Simulation summary

(11-20) Mg2SSe surface [#160], 8.3 Å slab by DFT-r2SCAN -> calculated minimum direct energy gap 3.498 eV
SnSiO4 [#47] by SevenNet-0+D3(BJ) (machine-learned potential) -> ΔEf -2.0 eV/atom
InAlN2 [#156], neutral Al antisite on the In site (Al_In), 36-atom cell, chemical potentials of the pure elements by SevenNet-l3i5+D3(BJ) (machine-learned potential) -> E_form -3.3 eV
Mg2SnS3 [#71] by DFT-PBEsol -> electron effective mass 0.39 m_e
ZrMoS4 [P-6m2], neutral Mo-on-Zr antisite, 54-atom cell by GFN1-xTB (tight binding) -> average DOS within approximately ±0.4 eV of the Fermi level 0.246 states/eV per atom
HfWO4 [#65] by DFT-r2SCAN -> average DOS within approximately ±0.2 eV of the Fermi level 0.734 states/eV per atom
rocksalt cesium chloride, Cl-site S (S_Cl), substitution level 1/16 by revPBE+D3(BJ) -> total magnetic moment per cell 1 μ_B, largest local magnetic moment (spin contribution) 0.962 μ_B
ZrTi5N6 [C2/m], neutral Zr-on-Ti antisite (site 1 of 3), 24-atom cell, from the pure elements by DFT-PBE -> E_form 0.2 eV
(1 1 0) Li2PtGa surface [#216], 6.3 Å slab by DFT-PBE (remark: doubtful: it includes the strain energy of another functional's geometry) -> surface energy per unit area 1.0 J/m^2
CuAlTi2O6 [R3], neutral O vacancy (site 1 of 2), 40-atom cell by DFT-HSE06 -> calculated max. energy gap near EF 1.952 eV, calculated highest occupied to lowest unoccupied eigenvalue gap 1.952 eV
(1 0 0) Co2NiSi6 surface [#139], 3.8 Å slab by DFT-r2SCAN (remark: doubtful: it includes the strain energy of another functional's geometry) -> surface energy per unit area 1.7 J/m^2
(11-20) InBAsBi surface [#160], 8.3 Å slab by DFT-PBE -> electron affinity (EA) 4.0 eV